| Crystal | Symmetry | Case | Theory | E_f [eV atom⁻¹] | measured |
|---|---|---|---|---|---|
| BiCrMg2 | Cmmm | - | r²SCAN+rVV10 | -0.12 | - |
| AgSSbTe | Pnma | - | vdW-DF3-opt2 | -0.10 | - |
| FeTiSnO6 | P-421m | - | r²SCAN+U+rVV10 | -2.18 | - |
| IrO4Ti | P21/c | - | r²SCAN | -2.12 | - |
| GeO2 | P41212 | NSP calculation | r²SCAN+rVV10 | -1.78 | GeO2 (hexagonal, P3121): formation enthalpy = -558.35 kJ/mol, or -1.929 eV/atom (298 K) |
| FeGeScSe5 | P-1 | - | r²SCAN+rVV10 | -0.79 | - |
| GaI6Re | R3m | - | r²SCAN+rVV10 | -0.25 | - |
| Cr2Ge | P-3m1 | - | r²SCAN | 0.16 | - |
| wurtzite MgSe | P63mc | - | r²SCAN | -1.47 | MgSe (phase not stated): formation enthalpy = -65.2 kcal/mol (298 K) |
| BaHgSnTe4 | Fdd2 | - | r²SCAN+rVV10 | -0.75 | - |
| Al2Te5Ti | P-1 | - | r²SCAN+rVV10 | -0.62 | - |
| FeMoO4 | Cc | - | r²SCAN+U | -1.78 | FeMoO4 (phase not stated): formation enthalpy = -257.5 kcal/mol (298 K) |
| Cu4Ru2Si | Ama2 | - | r²SCAN | -0.12 | - |
| Ge2In3 | P-3m1 | - | r²SCAN | 0.05 | - |
| Cu2O2Sr | I41/amd | - | r²SCAN+rVV10 | -1.55 | - |
| Be2MgTe5Zn2 | P-4m2 | - | r²SCAN+rVV10 | -0.57 | - |
| Ga6MnRu | Cmmm | - | r²SCAN | -0.23 | - |
| La3Zr5Ta2 | Pm | - | r²SCAN | 0.04 | - |
| MgNiO(BO3) | Pnma | - | r²SCAN+U | -2.22 | - |
| B2S2Se | Cc | - | r²SCAN+rVV10 | -0.30 | - |
| Co2NbP3 | P-6m2 | - | r²SCAN+rVV10 | -0.68 | - |
| ErCoGe | P63mc | - | r²SCAN | -0.60 | - |
| C2Nb7 | P-1 | - | r²SCAN | -0.36 | - |
| Hf7NiPd9ScSn8 | R3m | - | r²SCAN | -0.71 | - |